{"compound": "Mg2Al2Se3Te2", "space_group": "P-3m1", "method": "MACE-MPA-0+D3(BJ) (machine-learned potential)", "energy of formation [eV/atom]": -0.89}
{"compound": "YCo4Sn6", "space_group": "I-42m", "method": "GGA-PBEsol", "energy of formation [eV/atom]": -0.33}
{"compound": "PtAu", "space_group": "Cmmm", "method": "GGA-PBEsol", "energy of formation [eV/atom]": 0.05}
{"compound": "In3GaTeSe3", "space_group": "Pm", "system": "freestanding sheet, 1 ML", "method": "r2SCAN+rVV10", "remark": "doubtful: it includes the strain energy of another functional's geometry", "energy of formation [eV/atom]": -0.54}
{"compound": "Ni3Sb", "space_group": "Pm-3m", "method": "MACE-MPA-0 (machine-learned potential)", "energy of formation [eV/atom]": -0.14, "experiment": "Ni3Sb (δ, Pmmn): formation enthalpy = -75.3 kJ/mol"}
{"compound": "Sn2SiGe2", "space_group": "Cm", "method": "GGA-PBEsol", "energy of formation [eV/atom]": 0.08}
{"compound": "Ga2SiSe", "space_group": "I-42d", "method": "GGA-PBEsol", "energy of formation [eV/atom]": -0.23}
{"compound": "EuGa", "space_group": "C2/m", "method": "HSE", "remark": "doubtful: it includes the strain energy of another functional's geometry", "energy of formation [eV/atom]": -0.38}
{"compound": "Be2Zn2Te3S", "space_group": "Cm", "method": "HSE", "remark": "doubtful: it includes the strain energy of another functional's geometry", "energy of formation [eV/atom]": -0.55}
{"compound": "FePt2", "space_group": "I41/amd", "method": "PET-OMat-S (machine-learned potential)", "energy of formation [eV/atom]": -0.22}
{"compound": "Zr3SnO8", "space_group": "P-43m", "method": "MACE-MPA-0 (machine-learned potential)", "energy of formation [eV/atom]": -3.05}
{"compound": "BaAg2HfSe4", "space_group": "I222", "method": "r²SCAN", "energy of formation [eV/atom]": -1.20}
{"compound": "Ti4MoWSe2Te10", "space_group": "Cm", "method": "optPBE-vdW", "remark": "doubtful: it includes the strain energy of another functional's geometry", "energy of formation [eV/atom]": -0.46}
{"compound": "D023 MgAg3", "space_group": "I4/mmm", "method": "GGA-PBEsol", "energy of formation [eV/atom]": -0.18}
{"compound": "Rh4Co", "space_group": "R-3m", "method": "r²SCAN", "remark": "doubtful", "energy of formation [eV/atom]": 0.02}
{"compound": "RuFeSi", "space_group": "Cmcm", "method": "GGA-PBEsol", "energy of formation [eV/atom]": -0.42}